First-principles data

compound, symmetry, method, result
CaNi2Sb, R-3m, DFT (r2SCAN), second-order elastic constant C11 193 GPa; second-order elastic constant C12 83.7 GPa; second-order elastic constant C13 24.6 GPa; second-order elastic constant C33 90.5 GPa; second-order elastic constant C44 16.7 GPa; second-order elastic constant C14 -2.5 GPa
triclinic Al3W2V4, P-1, DFT (r2SCAN), second-order elastic constant C44 107 GPa; second-order elastic constant C55 87.2 GPa; second-order elastic constant C66 69.9 GPa; second-order elastic constant C14 -2.1 GPa; second-order elastic constant C15 -9.3 GPa; second-order elastic constant C16 3.3 GPa
SnI2, C2/m, r2SCAN+rVV10, second-order elastic constant C44 6.0 GPa; second-order elastic constant C55 12.7 GPa; second-order elastic constant C66 13.1 GPa; second-order elastic constant C15 -0.6 GPa; second-order elastic constant C25 -2.2 GPa; second-order elastic constant C35 -1.4 GPa
monoclinic SnNiLa2O6, P2_1/c, r2SCAN+U, second-order elastic constant C44 85.3 GPa; second-order elastic constant C55 71.3 GPa; second-order elastic constant C66 68.5 GPa; second-order elastic constant C15 0.8 GPa; second-order elastic constant C25 -1.7 GPa; second-order elastic constant C35 0.1 GPa
NiSb2Se4, C2/m, r2SCAN+rVV10, second-order elastic constant C44 3.2 GPa; second-order elastic constant C55 11.7 GPa; second-order elastic constant C66 40.6 GPa; second-order elastic constant C15 3.5 GPa; second-order elastic constant C25 0.8 GPa; second-order elastic constant C35 0.6 GPa
Ba2Mg3Ag2, C2/m, DFT (r2SCAN), second-order elastic constant C46 2.2 GPa
tetragonal MnBaSbF, P4/nmm, r2SCAN+rVV10, second-order elastic constant C11 96.8 GPa; second-order elastic constant C12 20.6 GPa; second-order elastic constant C13 37.4 GPa; second-order elastic constant C33 57.2 GPa; second-order elastic constant C44 36.0 GPa; second-order elastic constant C66 25.2 GPa
monoclinic AlGaBi2O6, P2_1/c, DFT (r2SCAN), second-order elastic constant C46 0.9 GPa
Ba8Ni6N7, C2/c, DFT (r2SCAN), second-order elastic constant C44 23.6 GPa; second-order elastic constant C55 24.6 GPa; second-order elastic constant C66 24.3 GPa; second-order elastic constant C15 -1.5 GPa; second-order elastic constant C25 -1.5 GPa; second-order elastic constant C35 -1.9 GPa
tetragonal Ru2YGeP, I4mm, DFT (r2SCAN), second-order elastic constant C11 300 GPa; second-order elastic constant C12 122 GPa; second-order elastic constant C13 95.5 GPa; second-order elastic constant C33 242 GPa; second-order elastic constant C44 83.4 GPa; second-order elastic constant C66 129 GPa
K2N2SO5, Pnma, DFT (r2SCAN), second-order elastic constant C44 12.0 GPa; second-order elastic constant C55 17.4 GPa; second-order elastic constant C66 11.5 GPa
triclinic C8H10N2OS, P-1, r2SCAN+rVV10, second-order elastic constant C44 5.6 GPa; second-order elastic constant C55 13.2 GPa; second-order elastic constant C66 8.4 GPa; second-order elastic constant C14 -1.4 GPa; second-order elastic constant C15 8.6 GPa; second-order elastic constant C16 -0.4 GPa
monoclinic Au4PdBa7, Cm, DFT (r2SCAN), second-order elastic constant C46 0.5 GPa
tetragonal Al2InRh3, P4/mmm, DFT (r2SCAN), second-order elastic constant C11 344 GPa; second-order elastic constant C12 102 GPa; second-order elastic constant C13 148 GPa; second-order elastic constant C33 273 GPa; second-order elastic constant C44 101 GPa; second-order elastic constant C66 92.4 GPa
cubic MoTl2NaF6, Fm-3m, r2SCAN+U, second-order elastic constant C11 93.6 GPa; second-order elastic constant C12 28.0 GPa; second-order elastic constant C44 17.7 GPa
orthorhombic CuS2F, C222_1, r2SCAN+rVV10, second-order elastic constant C11 194 GPa; second-order elastic constant C12 31.8 GPa; second-order elastic constant C13 61.7 GPa; second-order elastic constant C22 34.2 GPa; second-order elastic constant C23 44.9 GPa; second-order elastic constant C33 95.4 GPa